Computed values

According to DFT (r2SCAN), TmBi2O4Cl (P4/mmm) has a phonon cutoff frequency of 604 cm⁻¹, an average phonon frequency of 262 cm⁻¹, a Debye temperature from the mean phonon frequency of 503 K, a width of the widest forbidden frequency range between phonon bands of 0 cm⁻¹, a ZPVE of 48.8 meV/atom and an isochoric specific heat capacity (298 K) of 0.247 J/g·K.
According to DFT (r2SCAN), CaPd3In2 (P63/mmc) has a phonon cutoff frequency of 206 cm⁻¹, an average phonon frequency of 123 cm⁻¹, a Debye temperature from the mean phonon frequency of 237 K, a width of the widest forbidden frequency range between phonon bands of 0 cm⁻¹, a ZPVE of 23.0 meV/atom and an isochoric specific heat capacity (298 K) of 0.246 J/g·K.
At the r²SCAN+rVV10 level, Ba2HgS3 (Pnma) shows a phonon cutoff frequency of 291 cm⁻¹, a highest zone-center longitudinal optical phonon frequency of 291 cm⁻¹, an average phonon frequency of 139 cm⁻¹, a Debye temperature from the mean phonon frequency of 266 K, a width of the widest forbidden frequency range between phonon bands of 0 cm⁻¹ and a ZPVE of 25.8 meV/atom.
At the DFT (r2SCAN) level, TlF3 (Pnma) shows a phonon cutoff frequency of 517 cm⁻¹, a highest zone-center longitudinal optical phonon frequency of 517 cm⁻¹, an average phonon frequency of 234 cm⁻¹, a Debye temperature from the mean phonon frequency of 450 K, a width of the widest forbidden frequency range between phonon bands of 0 cm⁻¹ and a ZPVE of 43.6 meV/atom.
At the DFT (r2SCAN) level, Zr6O (P-31m) shows a phonon cutoff frequency of 406 cm⁻¹, an average phonon frequency of 184 cm⁻¹, a Debye temperature from the mean phonon frequency of 353 K, a width of the widest forbidden frequency range between phonon bands of 150 cm⁻¹, a ZPVE of 34.2 meV/atom and an isochoric specific heat capacity (298 K) of 0.287 J/g·K.
According to DFT (r2SCAN), TbScGe (I4/mmm) has a phonon cutoff frequency of 272 cm⁻¹, an average phonon frequency of 139 cm⁻¹, a Debye temperature from the mean phonon frequency of 266 K, a width of the widest forbidden frequency range between phonon bands of 0 cm⁻¹, a ZPVE of 25.8 meV/atom and an isochoric specific heat capacity (298 K) of 0.260 J/g·K.
According to r²SCAN+rVV10, BaSb2F12 (P-1) has a phonon cutoff frequency of 722 cm⁻¹, a highest zone-center longitudinal optical phonon frequency of 722 cm⁻¹, an average phonon frequency of 298 cm⁻¹, a Debye temperature from the mean phonon frequency of 571 K, a width of the widest forbidden frequency range between phonon bands of 155 cm⁻¹ and a ZPVE of 55.3 meV/atom.
According to DFT (r2SCAN), strontium hexaboride (SrB6) (Pm-3m) (remark: may be too low, without LO-TO splitting) has a phonon cutoff frequency of 1215 cm⁻¹.
At the DFT (r2SCAN) level, Ag5AuF8 (I-4) shows a phonon cutoff frequency of 548 cm⁻¹, a highest zone-center longitudinal optical phonon frequency of 544 cm⁻¹, an average phonon frequency of 176 cm⁻¹, a Debye temperature from the mean phonon frequency of 337 K, a width of the widest forbidden frequency range between phonon bands of 153 cm⁻¹ and a ZPVE of 32.7 meV/atom.
According to r²SCAN+U, BaMn2(PO4)2 (R-3) has a phonon cutoff frequency of 1174 cm⁻¹, an average phonon frequency of 435 cm⁻¹, a Debye temperature from the mean phonon frequency of 835 K, a width of the widest forbidden frequency range between phonon bands of 314 cm⁻¹, a ZPVE of 81.0 meV/atom and an isochoric specific heat capacity (298 K) of 0.517 J/g·K.
According to DFT (r2SCAN), rock-salt zirconium carbide has a phonon cutoff frequency of 673 cm⁻¹, an average phonon frequency of 372 cm⁻¹, a Debye temperature from the mean phonon frequency of 714 K, a width of the widest forbidden frequency range between phonon bands of 74 cm⁻¹, a ZPVE of 69.2 meV/atom and an isochoric specific heat capacity (298 K) of 0.364 J/g·K. In the lab, ZrC (Fm-3m) shows a Debye temperature of 690 K (NaCl type, from elastic constants).
According to r²SCAN+rVV10, SrAgBiSe3 (P2_1/m) has a phonon cutoff frequency of 184 cm⁻¹, a highest zone-center longitudinal optical phonon frequency of 184 cm⁻¹, an average phonon frequency of 104 cm⁻¹, a Debye temperature from the mean phonon frequency of 199 K, a width of the widest forbidden frequency range between phonon bands of 0 cm⁻¹ and a ZPVE of 19.3 meV/atom.
According to r²SCAN+rVV10, Li2HgBr4 (I-4) has a phonon cutoff frequency of 363 cm⁻¹, a highest zone-center longitudinal optical phonon frequency of 361 cm⁻¹, an average phonon frequency of 151 cm⁻¹, a Debye temperature from the mean phonon frequency of 289 K, a width of the widest forbidden frequency range between phonon bands of 123 cm⁻¹ and a ZPVE of 28.0 meV/atom.
According to r²SCAN+U, K2VBr2F4 (Fmmm) has a phonon cutoff frequency of 655 cm⁻¹, a highest zone-center longitudinal optical phonon frequency of 655 cm⁻¹, an average phonon frequency of 203 cm⁻¹, a Debye temperature from the mean phonon frequency of 390 K, a width of the widest forbidden frequency range between phonon bands of 181 cm⁻¹ and a ZPVE of 37.8 meV/atom.
At the DFT (r2SCAN) level, apatite-type Ba10(PO4)6S shows a phonon cutoff frequency of 1082 cm⁻¹, a highest zone-center longitudinal optical phonon frequency of 1082 cm⁻¹, an average phonon frequency of 392 cm⁻¹, a Debye temperature from the mean phonon frequency of 752 K, a width of the widest forbidden frequency range between phonon bands of 345 cm⁻¹ and a ZPVE of 72.9 meV/atom.
According to DFT (r2SCAN), La2ZnTi2O8 (P-4m2) has a phonon cutoff frequency of 846 cm⁻¹, an average phonon frequency of 333 cm⁻¹, a Debye temperature from the mean phonon frequency of 640 K, a width of the widest forbidden frequency range between phonon bands of 0 cm⁻¹, a ZPVE of 62.0 meV/atom and an isochoric specific heat capacity (298 K) of 0.451 J/g·K.
At the r²SCAN+rVV10 level, SrGeSe2 (Pmc21) shows a phonon cutoff frequency of 265 cm⁻¹, a highest zone-center longitudinal optical phonon frequency of 265 cm⁻¹, an average phonon frequency of 127 cm⁻¹, a Debye temperature from the mean phonon frequency of 244 K, a width of the widest forbidden frequency range between phonon bands of 40 cm⁻¹ and a ZPVE of 23.7 meV/atom.
According to DFT (r2SCAN), Sr2GeF8 (C2/m) has a phonon cutoff frequency of 717 cm⁻¹ and a highest zone-center longitudinal optical phonon frequency of 717 cm⁻¹.
At the DFT (r2SCAN) level, BaIr2O6 (R3) (remark: may be too low, without LO-TO splitting) shows a phonon cutoff frequency of 705 cm⁻¹.
According to DFT (r2SCAN), CuTaO3 (C2/m) has a phonon cutoff frequency of 977 cm⁻¹, a highest zone-center longitudinal optical phonon frequency of 955 cm⁻¹, an average phonon frequency of 343 cm⁻¹, a Debye temperature from the mean phonon frequency of 657 K, a width of the widest forbidden frequency range between phonon bands of 84 cm⁻¹ and a ZPVE of 63.7 meV/atom.
According to r²SCAN+rVV10, cesium hydride (CsH) (Cmcm) has a phonon cutoff frequency of 748 cm⁻¹ and a highest zone-center longitudinal optical phonon frequency of 748 cm⁻¹.
At the DFT (r2SCAN) level, MoCoB (Pnma) shows a phonon cutoff frequency of 630 cm⁻¹, an average phonon frequency of 335 cm⁻¹, a Debye temperature from the mean phonon frequency of 642 K, a width of the widest forbidden frequency range between phonon bands of 148 cm⁻¹, a ZPVE of 62.2 meV/atom and an isochoric specific heat capacity (298 K) of 0.358 J/g·K.
At the r²SCAN+U level, barium manganese fluoride (BaMnF4) (Cmc2_1) shows a phonon cutoff frequency of 471 cm⁻¹, a highest zone-center longitudinal optical phonon frequency of 470 cm⁻¹, an average phonon frequency of 209 cm⁻¹, a Debye temperature from the mean phonon frequency of 401 K, a width of the widest forbidden frequency range between phonon bands of 0 cm⁻¹ and a ZPVE of 38.9 meV/atom.
At the DFT (r2SCAN) level, Dy2Cu(SO4)2(TeO3)2 (P-1) shows a phonon cutoff frequency of 1247 cm⁻¹, a highest zone-center longitudinal optical phonon frequency of 1247 cm⁻¹, an average phonon frequency of 424 cm⁻¹, a Debye temperature from the mean phonon frequency of 814 K, a width of the widest forbidden frequency range between phonon bands of 215 cm⁻¹ and a ZPVE of 78.9 meV/atom.
According to DFT (r2SCAN), MgTiSiO5 (Cc) has a phonon cutoff frequency of 1057 cm⁻¹, a highest zone-center longitudinal optical phonon frequency of 1048 cm⁻¹, an average phonon frequency of 450 cm⁻¹, a Debye temperature from the mean phonon frequency of 864 K, a width of the widest forbidden frequency range between phonon bands of 111 cm⁻¹ and a ZPVE of 83.8 meV/atom.
According to DFT (r2SCAN), La2ReO5 (I4/m) has a phonon cutoff frequency of 768 cm⁻¹, an average phonon frequency of 305 cm⁻¹, a Debye temperature from the mean phonon frequency of 585 K, a width of the widest forbidden frequency range between phonon bands of 59 cm⁻¹, a ZPVE of 56.8 meV/atom and an isochoric specific heat capacity (298 K) of 0.298 J/g·K.
At the DFT (r2SCAN) level, Ca2CuAlO5 (Ima2) (remark: may be too low, without LO-TO splitting) shows a phonon cutoff frequency of 794 cm⁻¹.
According to DFT (r2SCAN), Bi6ZrO12 (R-3) (remark: has imaginary modes; may be too low, without LO-TO splitting) has a phonon cutoff frequency of 672 cm⁻¹.
At the r²SCAN+U level, 3R-silver nickelate (R-3m) (remark: has imaginary modes; may be too low, without LO-TO splitting) shows a phonon cutoff frequency of 611 cm⁻¹.
According to DFT (r2SCAN), CaIrSn2 (Cmcm) has a phonon cutoff frequency of 212 cm⁻¹, an average phonon frequency of 132 cm⁻¹, a Debye temperature from the mean phonon frequency of 253 K, a width of the widest forbidden frequency range between phonon bands of 0 cm⁻¹, a ZPVE of 24.5 meV/atom and an isochoric specific heat capacity (298 K) of 0.205 J/g·K.
At the DFT (r2SCAN) level, La4Zr3O12 (P-1) shows a phonon cutoff frequency of 703 cm⁻¹, an average phonon frequency of 308 cm⁻¹, a Debye temperature from the mean phonon frequency of 591 K, a width of the widest forbidden frequency range between phonon bands of 0 cm⁻¹, a ZPVE of 57.3 meV/atom and an isochoric specific heat capacity (298 K) of 0.378 J/g·K.
According to DFT (r2SCAN), LiPdGaF6 (P-31c) has a phonon cutoff frequency of 581 cm⁻¹, an average phonon frequency of 295 cm⁻¹, a Debye temperature from the mean phonon frequency of 567 K, a width of the widest forbidden frequency range between phonon bands of 0 cm⁻¹, a ZPVE of 54.9 meV/atom and an isochoric specific heat capacity (298 K) of 0.626 J/g·K.